Computed values

the aqueous cleavage of the Si-C bond of SiF3-CH3 (a cluster model of a low-k organosilicate) by water, 6 further explicit waters, in pure water, associative path
functional: ωB97M-V/SMD//B3LYP-D4
remark: this method missed its lab check; in ωB97M-V/SMD it lies below a neighboring minimum, so is no barrier from that side
Gibbs energy ΔG at 25 °C of transition state 2 (2 hydrogen transfers) referenced to infinitely separated reactants: 31.2 kJ mol⁻¹

water-induced Si–O bond scission in aqueous Si(OH)2F-OSiH3 (a molecular model of SiO2), 2 further explicit waters, in pure water, associative path
functional: ωB97M-V/C-PCM//B3LYP-D4
remark: this method missed its lab check; in ωB97M-V/SMD it lies below a neighboring minimum, so is no barrier from that side
G_rel of the 2nd TS (H transfer, 25 °C, reference: reactants at infinite separation): 63.2 kJ mol⁻¹
free energy of the H-transfer transition state TS3 relative to the isolated reactants at 25 °C: 61.1 kJ mol⁻¹

wet-etch reaction in which aqueous HF2⁻ breaks the Si-Si bond of silicon modeled as a SiH2(SiH3)-SiH3 cluster, 6 further explicit waters, etchant at 1 mol/L, associative path
functional: LC-ωPBE-D3(BJ)/SMD//B3LYP-D4
remark: this method missed its lab check; no saddle was found, so a constrained structure stands in for it
ΔG(TS2) vs. separated reactants (Si-Si breaks, H transfer, 25 °C): 123.0 kJ mol⁻¹
Gibbs free energy of TS3 (Si–F bond formation with H transfer) relative to the separated reactants at 25 °C: 128.3 kJ mol⁻¹

scission of the Si-N bond of Si(NH2)F2-N(SiH3)2 (a Si3N4 model cluster) by H2F3⁻ in aqueous solution, 3 further explicit waters, etchant at 1 mol/L, associative path
functional: PBE0-D3(BJ)/SMD//B3LYP-D4
remark: this method missed its lab check; in ωB97M-V/SMD it lies below a neighboring minimum, so is no barrier from that side
Gibbs energy ΔG at 25 °C of transition state 2 (2 hydrogen transfers) referenced to infinitely separated reactants: -3.6 kJ mol⁻¹

Ge–Ge oxidation by H2SO5(aq) in the Ge(GeH3)(OH)2-GeH3 cluster model of Ge, 3 further explicit waters, etchant at 1 mol/L, its parts already together, multistep oxidation
functional: ωB97M-V/SMD//B3LYP-D4
remark: this method missed its lab check; probably too high, as this functional overestimates saddles with a long O-O bond
Gibbs energy of the second transition state relative to the separated reactants (2 Ge-O bonds form, Ge-Ge breaks, O-O breaks and 2 H transfers, 25 °C): 102.2 kJ/mol

Si–F bond cleavage in Si(OH)3-F by H2O in aqueous solution, 6 further explicit waters, in pure water, associative path
functional: ωB97M-V/SMD//B3LYP-D4
remark: this method missed its lab check; in ωB97M-V/SMD it lies below a neighboring minimum, so is no barrier from that side
G_rel of the 2nd TS (H transfer, 25 °C, reference: reactants at infinite separation): 39.4 kJ mol⁻¹

the aqueous cleavage of the Sc-O bond of ScF2(H2O)-OSc(OH)2(H2O) (a cluster model of Sc2O3) by H3PO4, 3 further explicit waters, etchant at 1 mol/L, a path on which the metal first binds the new group
functional: ωB97M-V/C-PCM//B3LYP-D4
remark: this method missed its lab check; in ωB97M-V/SMD it lies below a neighboring minimum, so is no barrier from that side; includes the metal's uptake of water; the metal may hold too few waters; forms with a further bridge, which can be much lower, were left out
G_rel of the 2nd TS (H transfer, 25 °C, reference: reactants at infinite separation): -150.9 kJ mol⁻¹

the aqueous oxidation of the Si-Si bond of Si(OH)2-Si on an edge of a ten-atom cage cut from silicon and capped with H, as on a (100) face (a cluster model of silicon) by H2O2 with HCl, 3 further explicit waters, etchant at 1 mol/L, its parts already together, multistep oxidation
functional: PBE0-D3(BJ)/SMD//B3LYP-D4
remark: this method missed its lab check; in ωB97M-V/SMD it lies below a neighboring minimum, so is no barrier from that side
G_rel of the 2nd TS (H transfer, 25 °C, reference: reactants at infinite separation): 58.0 kJ mol⁻¹